First-principles data

hydroxylated rutile SnO2(110), with 4.7 terminal OH and 4.7 bridging OH per nm², reaction O-H* + InEt3 → O-InEt2* + C2H6 (first ligand exchange), 1.29 nm² cell by r2SCAN+rVV10 (remark: not checked against measurements; other bonds change too; sensitive to the slab's thickness) -> adsorption energy prior to reaction, negative for binding -0.99 eV, reaction energy from separated reactants to separated products -2.22 eV, energy of the adsorbed products relative to the separated reactants, before desorption -2.50 eV, E_des of the gaseous product 0.28 eV
gas-phase dissociative ionization e⁻ + W(CO)5(NCMe) → W(CO)5⁺ + MeCN + 2 e⁻, NCMe: acetonitrile by ωB97M-V//ωB97X-D3(BJ) (remark: not checked against measurements; far from the other functionals) -> thermochemical onset at 0 K 9.36 eV
NH2NH/Mo(321) by r2SCAN+rVV10//rev-vdW-DF2 (remark: the same calculation in rev-vdW-DF2 missed its lab check) -> formation energy referenced to gas-phase NH3 and H2 -0.35 eV
low-density amorphous InGaZnO4 (5.24 g/cm³), O atom (neighbours Ga at 1.80 Å (which has 4 O), Zn at 1.92 Å (4 O), In at 2.16 Å (5 O); 3.18 Å from the defect) at an O vacancy holding one H (charge +1; as H on metal; the missing O was bonded to 2 In, 1 Ga and 1 Zn; nearest metals Ga at 1.8 Å, Zn at 2.0 Å, In at 2.5 Å, In at 3.1 Å and In at 3.7 Å) by HSE06 ΔSCF on r2SCAN geometries (remark: not checked against measurements; a learned potential made the glass; without the cell's charged background, about 0.2 eV higher per unit of positive charge) -> O 1s core-level binding energy shift relative to the O average in the defect-free film -0.92 eV
2H-MoSe2 (P63/mmc), Sn on Se's site by r2SCAN+rVV10 with HSE06 band edges -> upper limit of the stable charge-state range 0.00 e, lowest value of q among the stable charge states -2 e
pristine RuAl(110), reacted MoOCl4 (split into Cl3MoO (on Al and Ru) and Cl (on Al and Ru)), coverage 1.00 per nm² by r2SCAN on r2SCAN+rVV10 geometries (remark: other products may be lower) -> work function after adsorption 5.29 eV
C (Fd-3m), N in an interstitial position (N(i)), charge -1, no free-carrier scattering, 1e20 defects/cm³, 300 K, relaxation-time approximation by HSE06 (partly with r2SCAN force constants) + T-matrix and Boltzmann transport (remark: the same calculation in r2SCAN missed its lab check on dopants that give free carriers; from a small supercell, whose images affect the defect strongly) -> frequency below which phonons carry 50% of the heat 6.1 THz, MFP at the 50% point of the phonon thermal conductivity accumulation function 2200 nm
clean Ru(0001) surface, reaction HBpin → B(pin)* + H* (HBpin = pinacolborane), 1.01 nm² cell by RPBE//r2SCAN+rVV10 (remark: not checked against measurements) -> reaction energy to the adsorbed products, relative to the separated reactants -0.12 eV
the gas-phase reaction TeH(OtBu) → TeH(OH) + Me2C=CH2 by transition-state theory on r2SCAN-D4//PBE0-D3(BJ) (remark: not checked against measurements) -> decadic logarithm of k∞ in s⁻¹ at a temperature of 200 °C -7.1, decadic logarithm of k∞ in s⁻¹ at a temperature of 300 °C -3.4, decadic logarithm of k∞ in s⁻¹ at a temperature of 400 °C -0.8
an O vacancy holding two H in amorphous Ga-Zn oxide (Ga:Zn = 1:1), mean over sites by HSE06 (remark: a learned potential made the glass; not checked against measurements) -> lowest barrier for a single H hop between metal atoms, charge state 0 1.03 eV, minimum single-hop activation energy for 2 M–H → H2 (q = 0) 1.44 eV, minimum single-hop activation energy for 2 M–H → M–H + OH (q = 0) 1.57 eV
bare W(110) surface, ordered monolayer of the alkyne C8H6 (R-C≡CH → RCC* + ½ H2, R = phenyl), 4.04 molecules per nm², 2 per cell by rev-vdW-DF2 (remark: this kind of calculation missed its lab check; such changes were mostly too negative) -> coating-induced work function change -1.05 eV
adsorbed SiHF on silicon-terminated MoSi2(10-11) (hexagonal polymorph) by r2SCAN+rVV10//rev-vdW-DF2 (remark: the same calculation in rev-vdW-DF2 missed its lab check) -> formation energy (gas-phase references: HF, SiH4, H2) -2.04 eV